Calculated properties

According to DFT (LDA), a free-standing 2D crystal of PtS2 has an E_vac − E_CBM of 4.49 eV.
At the hybrid DFT (HSE06) level, In3GaN4 [No. 156] (uniaxial strain ∥ [0001]: +1.6%, transverse dimensions constant) shows a calculated band gap of 0.73 eV.
At the mBJ level, MgSnZn2O4 [No. 111] (+1.6% [001] uniaxial strain) (remark: doubtful) shows a hole conductivity effective mass (directional harmonic mean) of 2.001 m_0.
At the PET-MAD-S 1.6+D3(BJ) (machine-learned potential) level, InGa3Se4 [No. 156] shows an E_form of -0.67 eV atom⁻¹.
At the DFT (LDA) level, HfTi2VO8 [No. 3] (-1% [010] uniaxial strain) shows a maximum site-projected spin moment of 0.787 Bohr magnetons, an energy difference ΔE with respect to the unstrained lattice of 0.576 meV/atom and a σ (uniaxial, tension positive) of -1.529 GPa.
At the PET-MAD-S 1.6 (machine-learned potential) level, In2AlPAs2 [Cm] shows an average volume per atom of 25.5 A^3/atom.
According to DFT (LDA), CoRu3GeSi3 [No. 6] has an average volume per atom of 13.0 A^3/atom.
According to r2SCAN+D3(BJ), InGa3S4 [P3m1] (+1% biaxial strain in the (0001) plane) has an average volume per atom of 23.0 A^3/atom.
At the WC level, ZrTa3Nb4N8 [No. 156] (remark: doubtful: it includes the strain energy of another functional's geometry) shows an E_form of -1.60 eV atom⁻¹.
At the DFT-PBE level, ZrNbSi4 [No. 22] shows a mean density of states in a window of roughly ±0.2 eV centred on EF of 0.221 states/eV per atom.
At the DFT-PBE level, SnWO5 [No. 107] (at a pressure of 10 GPa) shows an a of 5.306 angstrom, a c of 8.644 angstrom, a theoretical density of 5.220 g/cm³, a mean nearest-neighbour distance of 1.840 angstrom and a mean distance between the tin site and the 5 closest atoms of 1.956 angstrom.
According to MACE-MPA-0+D3(BJ) (machine-learned potential), In4Se3S [P3m1] (+1% uniaxial strain along [1-100]) has an average volume per atom of 29.6 A^3/atom.